[HSE] Ga4B3P7 (R3): formation enthalpy = -0.34 eV/atom
[BEEF-vdW] Sc2Pd4ZnIn (C2) (remark: doubtful: it includes the strain energy of another functional's geometry): formation enthalpy = -0.76 eV/atom